- Ru(0001) contact on BeO(11-20), coincidence cell 4: r2SCAN+rVV10 with HSE06 band edges (remark: this method failed a lab check: a barrier's change between two metals on one substrate) electron barrier 5.26 eV, hole barrier 4.33 eV
- Hf(0001) deposited on orthorhombic perovskite-type LaScO₃(001): r2SCAN+rVV10 with HSE06 band edges electron barrier 1.46 eV
- Al(111)/CuSbS₂(001) interface: r2SCAN+rVV10 (remark: this method failed a lab check: work of separation) work of separation 0.885 J/m²
- Au(100)/SnF₄(001) interface: r2SCAN+rVV10 (remark: this method failed a lab check: work of separation) work of separation 0.388 J/m²
- bilayer with SiH on top of PtO₂: r2SCAN+rVV10 with HSE06 band edges (remark: unreliable, as it has next to no gap; this method failed a lab check: barrier for holes) hole barrier from the lower sheet into the upper -2.42 eV
- Gd₃Si₅ on a Ge(100) substrate: r2SCAN with HSE06 band edges (remark: 4f levels left out) electron barrier 0.195 eV, hole barrier 0.458 eV
- FeCo(110) contact on LiF(100): r2SCAN+rVV10 with HSE06 band edges (remark: this method failed a lab check: a barrier's change between two metals on one substrate) electron barrier 6.12 eV, hole barrier 5.73 eV
- BiGaO₃/NaSbO₃ heterojunction grown on Ba₀.₅Sr₀.₅TiO₃(001): a dielectric-dependent hybrid+SOC (remark: this method failed a lab check: barrier for electrons) electron barrier from the first layer into the second -1.66 eV
- BaSe(100)/Sr₄P₂O(001) interface, coincidence cell 2: r2SCAN+rVV10 work of separation 0.464 J/m², shortest distance across 3.07 Å, interface dipole -0.118 eV
- Pnnm RuAs2(010) on P21/c Ca3WO6(001): r2SCAN+rVV10 work of separation 0.953 J/m², shortest distance across 2.33 Å, interface dipole 1.33 eV
- Al(100)/NiO(100) interface: r2SCAN+rVV10 shortest distance across 1.86 Å, interface dipole 1.15 eV
- Fm-3m Cu(100) on Fm-3m SrO(100): r2SCAN+rVV10 shortest distance across 2.25 Å, interface dipole 2.95 eV
- NaCuTa₂O₆(1 0 0) surface (#137): r2SCAN ionization energy 3.68 eV
- MgI₂(0001)/cubic ZrO₂(111) interface: r2SCAN+rVV10 work of separation 0.247 J/m², shortest distance across 3.32 Å, interface dipole -0.0681 eV
- GaAs₁₋ₓSbₓ (x = 0.375)/In₀.₃₇₅Al₀.₁₂₅Ga₀.₅As heterojunction grown on In₀.₃₇₅Al₀.₆₂₅As(001): HSE06+SOC electron barrier from the first layer into the second -0.193 eV, hole barrier from the first layer into the second 0.398 eV, computed first layer's gap 0.766 eV, computed second layer's gap 0.971 eV
- bilayer with PtS₂ on top of GaS: r2SCAN+rVV10 with HSE06 band edges (remark: this method failed a lab check: barrier for holes) hole barrier from the lower sheet into the upper 0.0496 eV
- ZrMo₂(110)/orthorhombic CaSnO₃(100) interface: r2SCAN+rVV10 (remark: this method failed a lab check: work of separation) work of separation 3.85 J/m²
- P63mc BeO(10-10) on Pnma BaCO3(001), fit 3: r2SCAN+rVV10 with HSE06 band edges valence offset (film less substrate) -1.60 eV, conduction offset (film less substrate) 1.73 eV
- SrTiO₃(100)/La₂O₂S(01-11) interface: r2SCAN+rVV10 work of separation 1.54 J/m², shortest distance across 1.96 Å, interface dipole 0.790 eV
- MnFeCoRh (#216): r2SCAN net moment 2.26 μB/atom
- NH₄NaLi₂Lu₂Be₂ScF₁₇ (#146): r2SCAN net moment 0.00 μB/atom
- In(001)/Lu₂O₃(100) interface: r2SCAN+rVV10 (remark: this method failed a lab check: work of separation) work of separation 1.49 J/m²
- P-3m1 MgBr2(0001) on R-3m La2GeI2(0001): r2SCAN+rVV10 with HSE06 band edges valence offset (film less substrate) -2.82 eV, conduction offset (film less substrate) 2.01 eV
- InF₃(01-12)/WSe₂(0001) junction: r2SCAN+rVV10 with HSE06 band edges valence offset (film less substrate) -5.41 eV, conduction offset (film less substrate) -0.386 eV
- F-43m CdTe(111)A on P41212 TeO2(100), fit 3: r2SCAN+rVV10 work of separation 0.515 J/m², shortest distance across 2.26 Å, interface dipole 0.225 eV
- ZrTi2W2AlC4 (P63/mmc), (10-16) surface: r2SCAN surface energy 2.49 J/m2
- Ti₃AlN(100)/MgO(100) interface, coincidence cell 2: r2SCAN+rVV10 (remark: this method failed a lab check: work of separation) work of separation 0.711 J/m²
- Li₃N(10-10)/Mg₃BN₃(10-10) junction: r2SCAN+rVV10 with HSE06 band edges valence offset (film less substrate) 0.947 eV, conduction offset (film less substrate) 0.375 eV
- Ta(110) on Ga-ended Ti2GaC(0001) (211 MAX structure): r2SCAN+rVV10 work of separation 4.28 J/m², work of adhesion (at most twice the metal's surface energy) 4.28 J/m², contact angle 60.2 degrees, spacing 2.22 Å
- Ru(0001) deposited on Mo-terminated tungsten carbide-type MoC(0001): r2SCAN+rVV10 work of separation 5.56 J/m², work of adhesion (at most twice the metal's surface energy) 5.56 J/m², contact angle 44.4 degrees, spacing 2.22 Å
- Zr₆Re₆AlSi₅ (#190): r2SCAN computed band gap 0.00 eV
- F-43m ZnS(110) on Cmc21 Al4CO4(110): r2SCAN+rVV10 with HSE06 band edges valence offset (film less substrate) 0.474 eV, conduction offset (film less substrate) -1.33 eV